Relaxed structures from a DFT study of interstitial H near the interface of SiO2 on GaN(1-100)

They can include metastable forms and reference structures, such as a clean host or a free molecule. Learned potentials proposed many of the starting structures, and made any amorphous part.

A periodic cell (Ga80H5N80O70Si35, charge -1), relaxed in r2SCAN:
270
Lattice="12.7344 0 0 0 10.3688 0 -0.7418 0.9081 25.2844" pbc="T T T"
N 10.892 4.709 0.403
Ga 10.905 2.735 0.588
N 4.571 4.846 0.622
Ga 10.933 7.939 0.649
Ga 1.39 8.047 0.61
N 10.849 9.894 0.636
N 1.463 10.038 0.591
Ga 1.403 2.799 0.684
N 7.71 4.614 0.684
N 1.395 4.752 0.664
Ga 7.736 8.02 0.673
Ga 4.592 2.888 0.8
Ga 4.545 8.064 0.807
N 4.622 10.019 0.817
Ga 7.731 2.703 0.94
N 7.697 9.99 0.889
Ga 12.518 0.24 1.496
Ga 9.335 5.365 1.539
Ga 12.482 5.428 1.474
N 12.509 2.191 1.564
Ga 6.169 5.429 1.649
Ga 2.964 5.485 1.6
N 9.334 7.313 1.604
N 12.547 7.38 1.584
Ga 9.345 0.214 1.719
Ga 2.986 0.284 1.691
N 2.982 2.236 1.675
N 9.404 2.158 1.714
N 2.916 7.426 1.672
N 6.163 7.373 1.665
Ga 6.147 0.269 1.833
N 6.112 2.208 1.824
N 12.503 4.788 3.343
Ga 12.509 2.826 3.412
N 2.968 4.812 3.43
N 9.342 4.771 3.402
Ga 9.342 7.97 3.448
Ga 12.538 8.003 3.437
N 12.523 9.969 3.36
Ga 9.371 2.82 3.516
Ga 2.963 2.858 3.502
N 6.153 4.798 3.481
Ga 2.928 8.021 3.517
Ga 6.161 7.999 3.509
N 9.347 9.928 3.514
N 2.965 9.98 3.488
Ga 6.146 2.85 3.604
N 6.148 9.948 3.6
Ga 10.94 5.416 4.34
Ga 1.349 0.249 4.362
Ga 10.963 0.214 4.378
N 1.354 2.206 4.362
N 4.535 2.194 4.445
N 7.773 2.185 4.439
N 10.959 2.171 4.397
Ga 1.349 5.443 4.353
Ga 4.547 5.441 4.397
Ga 7.766 5.42 4.385
N 1.351 7.389 4.436
N 4.551 7.384 4.395
N 7.76 7.364 4.406
N 10.939 7.364 4.356
Ga 4.535 0.24 4.457
Ga 7.768 0.226 4.45
Ga 1.358 2.821 6.212
Ga 10.932 2.814 6.229
N 1.36 4.768 6.184
N 4.573 4.77 6.221
N 7.758 4.779 6.221
N 10.914 4.758 6.178
Ga 4.561 8 6.247
Ga 10.932 7.99 6.209
N 1.362 9.997 6.184
N 10.945 9.953 6.215
Ga 4.554 2.827 6.268
Ga 7.764 2.827 6.268
Ga 7.755 8.009 6.253
N 4.543 9.958 6.268
N 7.755 9.96 6.268
Ga 1.364 8.023 6.353
N 2.95 2.191 7.138
N 12.511 2.189 7.149
Ga 2.96 5.401 7.125
Ga 6.162 5.427 7.143
Ga 9.353 5.421 7.144
Ga 12.499 5.394 7.131
N 3.024 7.315 7.145
N 12.45 7.305 7.138
N 9.347 7.37 7.146
N 6.163 2.189 7.161
N 9.35 2.185 7.181
N 6.159 7.375 7.158
Ga -0.207 10.598 7.165
Ga 2.938 10.601 7.169
Ga 6.145 10.6 7.162
Ga 9.362 10.597 7.157
H 1.366 8.61 8.154
Ga -0.231 2.825 8.981
Ga 2.958 2.826 8.966
Ga 9.339 2.846 9.018
Ga 6.164 2.851 8.988
N -0.22 4.777 8.986
N 2.948 4.778 8.967
N 6.165 4.803 8.986
N 9.353 4.795 8.989
Ga 6.124 8.015 9.001
Ga 9.39 8.015 8.981
Ga -0.073 8.052 8.987
Ga 2.851 8.053 8.999
N -0.257 10.024 9.015
N 2.994 10.022 9.015
N 6.149 9.967 8.983
N 9.341 9.972 8.988
N 1.365 2.176 9.861
N 4.574 2.2 9.867
N 7.738 2.217 9.947
N 10.916 2.217 9.948
Ga 1.367 5.437 9.926
Ga 7.766 5.419 9.924
Ga 10.943 5.435 9.934
Ga 4.538 5.463 9.861
N 7.765 7.368 9.852
N 10.989 7.384 9.923
Ga 1.372 10.576 9.926
Ga 4.565 10.608 9.918
Ga 7.734 10.626 9.87
Ga 10.919 10.627 9.921
N 4.519 7.407 9.955
N 1.414 7.342 10.191
Ga 1.371 2.853 11.638
Ga 7.771 8.041 11.635
Ga 4.547 2.859 11.657
N 1.352 4.8 11.737
N 4.553 4.816 11.672
Ga 10.967 8.006 11.744
N 4.534 9.962 11.737
N 7.718 9.987 11.675
N 10.934 9.957 11.735
Ga 7.71 2.841 11.805
Ga 10.934 2.861 11.777
N 7.781 4.784 11.789
N 10.903 4.807 11.797
Ga 4.559 8.024 11.817
N 1.38 9.927 11.764
Ga 1.409 7.997 12.033
N 2.952 2.224 12.522
N -0.174 2.14 12.615
N 9.33 2.156 12.647
Ga 6.139 5.388 12.639
N 6.243 7.343 12.604
N 9.323 7.43 12.642
Ga 9.32 10.589 12.599
N 6.086 2.147 12.717
Ga 2.972 5.415 12.651
Ga -0.209 10.538 12.69
Ga 6.13 10.549 12.669
Ga 2.955 10.61 12.715
Ga -0.219 5.368 12.752
Ga 9.339 5.45 12.795
N -0.257 7.319 12.925
N 3.105 7.367 13.128
H 9.352 2.436 13.629
Si 0.031 2.758 14.239
Si 2.895 2.865 14.159
O 5.99 4.42 14.178
O 2.893 4.452 14.161
Si 6.371 7.97 14.25
Si 9.216 8.183 14.249
O 6.1 9.545 14.2
O 9.156 9.78 14.199
H 2.878 10.288 14.196
Si 5.755 2.847 14.315
O -0.21 4.338 14.262
O -0.241 9.616 14.28
Si 12.136 8.074 14.514
O 9.45 5.032 14.579
O 1.505 2.307 14.784
O 4.276 2.36 14.825
Si 3.638 7.476 14.885
O 7.829 7.596 14.884
O 5.219 7.084 14.962
O 10.593 7.754 14.957
O 11.65 1.919 15.059
O 6.684 2.163 15.416
O 3.682 8.915 15.69
O 0.157 7.382 15.762
O 2.858 6.45 15.862
Si 9.355 4.721 16.151
O 7.896 4.152 16.529
Si 11.365 2.304 16.594
O 10.373 3.546 16.599
Si 7.267 2.711 16.811
O 8.244 1.488 17.14
O 9.622 5.89 17.238
O 0.03 2.739 17.265
Si 3.899 9.172 17.287
O 10.779 1.048 17.425
Si 0.098 7.6 17.375
Si 2.787 6.428 17.489
O 0.404 9.18 17.567
O 2.804 10.31 17.665
O 1.245 6.604 17.947
O 3.631 7.723 17.983
O 5.293 9.639 18
O 6.277 2.947 18.052
Si 9.356 1.091 18.197
O 3.42 5.109 18.176
O 11.483 7.313 18.2
Si 1.438 10.003 18.48
Si 10.12 6.552 18.617
Si 0.424 2.52 18.812
O 9.026 10.037 18.807
O 0.811 0.981 19.068
O 1.632 3.484 19.134
O 8.935 7.52 19.135
O 9.393 2.251 19.33
Si 3.101 4.028 19.349
O 4.138 2.8 19.375
Si 5.726 2.564 19.509
Si 5.628 9.854 19.599
O 1.821 9.018 19.678
O 6.042 1.026 19.848
O 11.935 2.948 19.757
Si 8.553 8.908 19.842
O 10.434 5.608 19.924
O 6.937 8.988 20.05
Si 10.582 2.401 20.425
O 4.307 9.56 20.515
O 6.374 3.442 20.716
O 3.145 4.663 20.824
Si 2.908 8.775 20.827
O 10.884 0.913 20.946
O 3.291 7.226 20.884
O 8.161 5.343 21.143
O 5.478 5.851 21.213
O 9.423 9.097 21.214
Si 9.762 5.091 21.316
O 10.08 3.506 21.483
Si 6.684 4.805 21.527
Si 3.878 5.897 21.523
O 12.061 8.991 21.769
Si 10.713 9.914 21.79
O 2.065 9.146 22.145
O 10.35 5.777 22.695
Si 0.584 9.295 22.789
O 6.689 4.681 23.148
O 3.475 5.815 23.099
O 0.32 10.884 23.103
O 10.532 10.433 23.302
O 2.631 0.902 23.834
O 8.213 11.056 23.809
O 8.267 6.6 23.923
O 5.429 11.089 23.873
Si 9.874 6.472 24.095
O 5.628 6.823 24.113
Si 6.894 5.853 24.241
O 0.545 8.436 24.152
Si 9.746 1.042 24.281
Si 1.096 1.296 24.258
O 10.094 2.607 24.353
O 0.787 2.86 24.358
Si 4.036 6.636 24.365
O 10.429 7.937 24.355
H 7.041 8.741 24.447
Si 6.862 1.182 24.536
Si 4.031 1.313 24.496
O 4.076 2.909 24.536
O 3.479 8.119 24.512
O 6.958 2.755 24.653
H 0.685 6.001 24.984

A periodic cell (Ga80H5N80O70Si35, net moment 1 μB), relaxed in r2SCAN:
270
Lattice="12.7344 0 0 0 10.3688 0 -0.7418 0.9081 25.2844" pbc="T T T"
N 10.89 4.714 0.389
Ga 10.903 2.743 0.57
N 1.399 4.764 0.645
N 4.581 4.855 0.609
Ga 10.931 7.949 0.635
Ga 1.394 8.059 0.595
N 10.85 9.902 0.63
N 1.468 10.047 0.578
Ga 1.407 2.809 0.662
N 7.714 4.625 0.678
Ga 7.742 8.029 0.681
Ga 4.601 2.898 0.781
Ga 4.556 8.076 0.793
N 4.63 10.029 0.81
Ga 7.736 2.713 0.928
N 7.702 9.998 0.889
Ga 12.475 5.442 1.431
Ga 12.518 0.249 1.465
N 12.513 2.198 1.548
Ga 9.338 5.374 1.529
Ga 6.175 5.439 1.64
Ga 2.977 5.5 1.562
N 9.344 7.322 1.613
N 12.549 7.394 1.576
Ga 9.349 0.224 1.712
Ga 2.994 0.293 1.666
N 2.987 2.244 1.659
N 9.409 2.168 1.712
N 2.923 7.441 1.665
N 6.163 7.382 1.674
Ga 6.153 0.28 1.826
N 6.116 2.219 1.819
N 12.48 4.793 3.31
Ga 12.488 2.84 3.381
N 2.995 4.819 3.401
N 9.345 4.783 3.404
Ga 12.522 8.023 3.411
N 12.533 9.99 3.358
Ga 9.368 2.831 3.508
Ga 2.992 2.872 3.473
N 6.156 4.812 3.481
Ga 2.948 8.043 3.493
Ga 6.164 8.009 3.512
Ga 9.347 7.979 3.453
N 9.353 9.936 3.515
N 2.96 10.002 3.487
Ga 6.156 2.862 3.595
N 6.149 9.957 3.6
Ga 1.349 5.369 4.246
Ga 1.35 0.352 4.282
Ga 10.936 5.432 4.331
Ga 7.771 0.235 4.447
Ga 10.961 0.23 4.371
Ga 4.543 0.256 4.449
N 4.541 2.207 4.447
N 7.777 2.194 4.441
N 10.962 2.184 4.399
N 1.357 2.289 4.354
Ga 7.769 5.429 4.384
Ga 4.557 5.457 4.388
N 1.356 7.347 4.371
N 4.538 7.402 4.419
N 7.764 7.373 4.414
N 10.959 7.381 4.382
H 1.378 9.249 6.1
Ga 10.918 2.829 6.224
Ga 1.362 2.871 6.214
N 4.589 4.789 6.222
N 7.761 4.788 6.226
N 10.908 4.778 6.181
N 1.363 4.882 6.191
Ga 10.948 8.015 6.226
N 10.956 9.97 6.22
N 1.369 10.257 6.188
Ga 4.577 2.842 6.262
Ga 7.767 2.833 6.269
Ga 1.37 7.345 6.261
Ga 4.553 8.025 6.261
Ga 7.758 8.013 6.254
N 4.541 9.977 6.272
N 7.759 9.963 6.269
Ga 2.997 0.306 7.192
Ga 12.478 0.298 7.186
N 6.168 2.192 7.168
N 9.353 2.188 7.186
N 12.512 2.245 7.161
N 2.958 2.251 7.151
Ga 12.437 5.347 7.197
Ga 3.031 5.353 7.188
Ga 6.179 5.434 7.157
Ga 9.342 5.427 7.158
N 2.993 7.334 7.228
N 12.49 7.328 7.23
N 6.148 7.384 7.168
N 9.365 7.378 7.157
Ga 6.159 10.605 7.167
Ga 9.355 10.603 7.162
Ga -0.231 2.829 9.013
Ga 2.963 2.832 8.999
Ga 6.167 2.839 9
Ga 9.34 2.832 9.028
N -0.228 4.778 9.029
N 2.959 4.781 9.011
N 6.169 4.793 8.996
N 9.352 4.784 9.001
Ga 6.144 8.015 9.014
Ga 9.368 8.014 8.994
N -0.208 9.967 8.987
N 2.955 9.973 8.989
N 6.145 9.964 8.989
N 9.351 9.969 8.994
Ga -0.181 8.018 9.074
Ga 2.954 8.026 9.076
N 1.368 2.168 9.873
N 4.569 2.177 9.877
Ga 4.569 5.444 9.901
Ga 7.767 5.403 9.947
Ga 1.367 5.457 9.93
N 7.764 7.356 9.87
Ga 1.377 10.576 9.948
Ga 4.556 10.588 9.924
Ga 7.737 10.623 9.885
Ga 10.937 10.603 9.925
N 7.74 2.21 9.961
N 10.926 2.192 9.956
Ga 10.916 5.414 9.976
N 4.549 7.393 9.993
N 10.951 7.367 9.962
N 1.398 7.401 10.088
Ga 4.553 2.843 11.677
Ga 1.374 2.866 11.652
N 1.357 4.83 11.735
N 4.562 4.8 11.698
Ga 7.772 8.031 11.657
N 10.946 9.949 11.738
N 4.529 9.956 11.742
N 7.72 9.976 11.684
Ga 7.711 2.832 11.825
Ga 10.935 2.845 11.795
N 7.784 4.774 11.808
N 10.901 4.792 11.822
Ga 10.955 8.001 11.788
N 1.383 9.928 11.77
Ga 4.572 8.021 11.865
Ga 1.413 8.009 12.039
N 2.949 2.224 12.532
N -0.166 2.143 12.626
N 6.251 7.332 12.628
Ga 9.322 10.581 12.608
N 6.088 2.137 12.732
N 9.333 2.145 12.659
Ga 2.982 5.413 12.672
Ga 6.148 5.376 12.672
N 9.319 7.419 12.666
Ga -0.205 10.543 12.707
Ga 6.133 10.544 12.68
Ga 2.958 10.613 12.732
Ga -0.218 5.365 12.77
Ga 9.337 5.438 12.825
N -0.246 7.318 12.924
N 3.102 7.366 13.134
H 9.358 2.42 13.644
Si 2.892 2.859 14.177
O 2.88 4.446 14.173
O 5.991 4.406 14.202
O 6.094 9.537 14.206
O 9.164 9.774 14.207
H 2.878 10.277 14.208
Si 0.033 2.754 14.258
Si 5.756 2.833 14.338
O -0.194 4.336 14.273
Si 6.374 7.964 14.275
Si 9.218 8.178 14.274
O -0.225 9.612 14.285
Si 12.15 8.072 14.53
O 9.46 5.022 14.598
O 1.505 2.292 14.795
O 4.271 2.35 14.835
Si 3.635 7.476 14.911
O 7.831 7.598 14.911
O 5.215 7.076 14.971
O 10.605 7.75 14.961
O 11.642 1.917 15.063
O 6.678 2.139 15.432
O 3.685 8.917 15.699
O 0.17 7.375 15.769
O 2.855 6.444 15.874
Si 9.356 4.706 16.171
O 7.897 4.129 16.528
Si 11.367 2.292 16.607
O 10.381 3.538 16.617
Si 7.273 2.688 16.824
O 8.257 1.467 17.135
O 9.613 5.884 17.245
O 0.039 2.722 17.262
Si 3.9 9.174 17.302
O 10.786 1.032 17.432
Si 0.101 7.596 17.387
Si 2.789 6.423 17.506
O 0.404 9.177 17.569
O 2.801 10.309 17.671
O 1.246 6.599 17.96
O 3.633 7.721 17.989
O 5.295 9.639 18.009
O 6.292 2.927 18.067
Si 9.361 1.073 18.203
O 3.425 5.104 18.186
O 11.479 7.306 18.196
Si 1.435 10.001 18.486
Si 10.119 6.544 18.623
Si 0.426 2.515 18.815
O 9.029 10.021 18.813
O 0.808 0.976 19.078
O 1.633 3.481 19.134
O 8.936 7.508 19.148
O 9.392 2.239 19.33
O 4.139 2.784 19.367
Si 3.105 4.014 19.352
Si 5.727 2.55 19.521
Si 5.63 9.844 19.611
O 11.931 2.946 19.749
O 1.816 9.011 19.681
O 6.042 1.015 19.869
O 10.439 5.595 19.922
Si 8.552 8.897 19.851
O 6.938 8.976 20.059
Si 10.583 2.394 20.422
O 4.307 9.542 20.521
O 6.364 3.435 20.727
O 3.158 4.64 20.832
Si 2.907 8.76 20.824
O 10.89 0.907 20.944
O 3.278 7.207 20.868
O 8.162 5.332 21.142
O 5.481 5.854 21.209
O 9.422 9.092 21.223
Si 9.763 5.08 21.311
O 10.081 3.496 21.485
Si 6.682 4.803 21.525
Si 3.881 5.888 21.514
O 12.062 8.982 21.767
Si 10.716 9.908 21.787
O 2.07 9.128 22.148
O 10.351 5.774 22.688
Si 0.587 9.286 22.781
O 3.482 5.819 23.093
O 0.327 10.878 23.092
O 6.686 4.69 23.15
O 10.541 10.431 23.302
O 2.639 0.906 23.825
O 8.217 11.053 23.805
O 8.268 6.617 23.915
O 5.437 11.089 23.87
Si 9.873 6.478 24.078
O 5.634 6.844 24.11
O 0.544 8.431 24.149
Si 1.103 1.3 24.236
Si 6.897 5.867 24.231
Si 9.749 1.046 24.268
O 10.097 2.61 24.343
O 0.791 2.864 24.342
Si 4.044 6.647 24.35
O 10.438 7.938 24.352
Si 6.869 1.185 24.529
Si 4.04 1.319 24.482
O 4.087 2.915 24.524
O 3.477 8.125 24.509
H 7.051 8.742 24.457
O 6.967 2.757 24.648
H 0.69 6.01 24.962

A periodic cell (Ga80H5N80O70Si35, net moment 1 μB), relaxed in r2SCAN:
270
Lattice="12.7344 0 0 0 10.3688 0 -0.7418 0.9081 25.2844" pbc="T T T"
N 10.893 4.707 0.405
Ga 10.905 2.734 0.585
N 4.572 4.844 0.622
Ga 10.932 7.939 0.642
Ga 1.392 8.046 0.6
N 10.85 9.893 0.637
N 1.463 10.036 0.591
Ga 1.404 2.798 0.678
N 7.711 4.613 0.688
N 1.395 4.751 0.661
Ga 7.738 8.019 0.681
Ga 4.593 2.887 0.795
Ga 4.549 8.064 0.799
N 4.623 10.018 0.819
Ga 7.732 2.702 0.938
N 7.698 9.989 0.894
Ga 12.519 0.24 1.486
Ga 9.336 5.365 1.535
Ga 12.48 5.427 1.462
N 12.51 2.191 1.565
Ga 6.17 5.428 1.645
Ga 2.966 5.483 1.589
N 9.34 7.313 1.615
N 12.547 7.378 1.58
Ga 9.347 0.213 1.716
Ga 2.986 0.284 1.684
N 2.982 2.236 1.676
N 9.406 2.158 1.718
N 2.918 7.424 1.667
N 6.161 7.372 1.675
Ga 6.148 0.269 1.83
N 6.112 2.208 1.826
N 12.502 4.787 3.341
Ga 12.508 2.825 3.406
N 2.969 4.812 3.428
N 9.345 4.774 3.408
Ga 12.53 8.007 3.418
N 12.525 9.972 3.363
Ga 9.371 2.822 3.513
Ga 2.966 2.857 3.495
N 6.152 4.802 3.486
Ga 2.939 8.026 3.497
Ga 6.159 8 3.513
Ga 9.347 7.971 3.454
N 9.349 9.929 3.517
N 2.965 9.983 3.49
Ga 6.148 2.853 3.601
N 6.148 9.949 3.603
Ga 1.349 5.429 4.334
Ga 10.942 5.419 4.337
Ga 7.769 0.228 4.447
Ga 10.961 0.222 4.372
Ga 1.35 0.254 4.353
N 1.354 2.208 4.369
N 7.774 2.187 4.441
N 10.96 2.178 4.403
Ga 4.546 5.443 4.394
Ga 7.767 5.422 4.383
N 1.353 7.381 4.409
N 4.541 7.388 4.413
N 7.762 7.366 4.413
N 10.952 7.368 4.376
Ga 4.538 0.247 4.451
N 4.535 2.201 4.45
Ga 1.359 2.832 6.21
Ga 10.935 2.826 6.229
N 1.36 4.785 6.184
N 4.561 4.789 6.23
N 7.759 4.784 6.225
N 10.928 4.779 6.189
Ga 10.944 8.005 6.22
N 1.364 9.985 6.193
N 10.947 9.96 6.216
Ga 4.553 2.839 6.267
Ga 7.765 2.83 6.265
Ga 1.366 8.01 6.253
Ga 4.552 8.015 6.255
Ga 7.756 8.009 6.251
N 4.544 9.966 6.268
N 7.756 9.961 6.271
N 2.948 2.197 7.141
Ga 2.951 5.417 7.13
Ga 6.163 5.427 7.145
Ga 9.353 5.42 7.147
Ga 12.51 5.411 7.138
N 6.161 2.194 7.161
N 9.354 2.19 7.179
N 12.515 2.193 7.151
N 2.973 7.36 7.182
N 6.149 7.377 7.163
N 9.359 7.372 7.152
N 12.506 7.353 7.183
Ga 2.948 10.614 7.156
Ga 6.149 10.606 7.159
Ga 9.36 10.603 7.154
Ga 12.52 10.61 7.151
H 1.373 8.804 8.133
Ga -0.23 2.831 8.98
Ga 2.957 2.833 8.965
Ga 6.164 2.843 8.988
Ga 9.338 2.836 9.017
N -0.225 4.787 8.986
N 2.95 4.789 8.967
N 6.167 4.795 8.987
N 9.35 4.786 8.991
Ga -0.174 8.013 9.049
Ga 6.139 8.015 9.002
Ga 9.369 8.015 8.983
N -0.229 9.986 8.999
N 2.969 9.99 8.999
N 6.145 9.965 8.982
N 9.346 9.97 8.987
Ga 2.945 8.02 9.052
N 1.365 2.178 9.86
N 4.566 2.189 9.864
N 7.738 2.211 9.95
N 10.925 2.204 9.943
Ga 1.366 5.443 9.911
Ga 4.553 5.44 9.87
Ga 7.765 5.407 9.931
Ga 10.928 5.412 9.947
N 7.762 7.359 9.858
N 10.954 7.367 9.946
Ga 1.374 10.587 9.942
Ga 4.562 10.6 9.916
Ga 7.735 10.624 9.874
Ga 10.925 10.616 9.919
N 4.544 7.391 9.976
N 1.4 7.378 10.11
Ga 1.372 2.865 11.639
Ga 7.77 8.034 11.643
Ga 4.547 2.848 11.662
N 1.354 4.823 11.722
N 4.555 4.805 11.675
N 4.529 9.957 11.732
N 7.718 9.98 11.675
N 10.94 9.952 11.73
Ga 7.709 2.834 11.812
Ga 10.935 2.85 11.78
N 7.782 4.776 11.793
N 10.902 4.797 11.8
Ga 4.568 8.023 11.844
Ga 10.955 8.003 11.771
N 1.38 9.929 11.762
Ga 1.408 8.007 12.026
N 2.947 2.224 12.519
N -0.17 2.143 12.613
N 9.332 2.148 12.646
Ga 6.142 5.378 12.649
N 6.246 7.334 12.609
N 9.318 7.421 12.649
Ga 9.319 10.583 12.601
N 6.085 2.14 12.717
Ga 2.977 5.412 12.654
Ga -0.209 10.543 12.697
Ga 6.131 10.545 12.67
Ga 2.956 10.612 12.722
Ga -0.22 5.367 12.753
Ga 9.337 5.44 12.807
N -0.25 7.319 12.913
N 3.097 7.366 13.114
H 9.358 2.425 13.63
Si 0.03 2.757 14.245
Si 2.89 2.861 14.163
O 2.882 4.448 14.157
O 5.986 4.41 14.181
O 6.093 9.536 14.194
O 9.156 9.773 14.197
H 2.88 10.279 14.198
Si 5.754 2.837 14.323
O -0.198 4.339 14.257
Si 6.369 7.963 14.258
Si 9.214 8.177 14.259
O -0.232 9.613 14.274
Si 12.145 8.072 14.518
O 9.459 5.028 14.582
O 1.503 2.297 14.781
O 4.27 2.352 14.82
Si 3.63 7.476 14.893
O 7.826 7.593 14.892
O 10.6 7.749 14.948
O 5.209 7.074 14.951
O 11.642 1.919 15.053
O 6.676 2.147 15.42
O 3.682 8.915 15.685
O 0.164 7.377 15.759
O 2.849 6.444 15.857
Si 9.355 4.713 16.157
O 7.895 4.137 16.511
Si 11.364 2.296 16.597
O 10.379 3.543 16.601
Si 7.268 2.698 16.814
O 8.249 1.477 17.132
O 9.611 5.886 17.238
O 0.035 2.724 17.256
Si 3.896 9.171 17.29
O 10.778 1.038 17.42
Si 0.096 7.594 17.378
Si 2.784 6.421 17.49
O 0.401 9.175 17.563
O 2.797 10.306 17.659
O 1.242 6.596 17.946
O 3.629 7.718 17.975
O 5.291 9.637 17.998
O 6.286 2.943 18.056
Si 9.356 1.08 18.196
O 3.42 5.102 18.171
O 11.477 7.305 18.189
Si 1.434 9.998 18.479
Si 10.115 6.546 18.618
Si 0.424 2.514 18.809
O 9.025 10.027 18.805
O 0.806 0.974 19.069
O 1.633 3.478 19.127
O 8.933 7.514 19.138
O 9.393 2.244 19.326
Si 3.102 4.02 19.345
O 4.14 2.794 19.368
Si 5.728 2.558 19.512
Si 5.627 9.85 19.599
O 11.932 2.945 19.745
O 1.819 9.009 19.673
O 6.043 1.021 19.849
Si 8.549 8.902 19.844
O 10.433 5.602 19.922
O 6.934 8.981 20.049
Si 10.582 2.396 20.42
O 4.304 9.556 20.511
O 6.371 3.437 20.721
O 3.147 4.657 20.821
Si 2.906 8.77 20.823
O 10.886 0.91 20.946
O 3.288 7.221 20.881
O 8.161 5.338 21.147
O 5.479 5.848 21.216
O 9.419 9.095 21.216
Si 9.761 5.084 21.314
O 10.081 3.5 21.481
Si 6.683 4.801 21.528
Si 3.878 5.892 21.518
O 12.058 8.986 21.768
Si 10.712 9.91 21.787
O 2.064 9.142 22.142
O 10.349 5.771 22.695
Si 0.583 9.289 22.783
O 3.477 5.81 23.098
O 0.318 10.878 23.103
O 6.689 4.68 23.152
O 10.533 10.428 23.303
O 2.632 0.897 23.836
O 8.214 11.05 23.814
O 8.268 6.603 23.931
O 5.431 11.082 23.878
Si 9.875 6.47 24.09
O 5.629 6.825 24.123
O 0.545 8.43 24.149
Si 6.895 5.853 24.24
Si 9.748 1.04 24.277
Si 1.097 1.293 24.252
O 10.095 2.605 24.355
O 0.788 2.857 24.358
Si 4.037 6.634 24.359
O 10.434 7.932 24.358
Si 6.864 1.178 24.536
Si 4.033 1.31 24.493
O 4.078 2.905 24.536
O 3.476 8.115 24.512
H 7.047 8.734 24.458
O 6.959 2.751 24.656
H 0.686 5.998 24.98
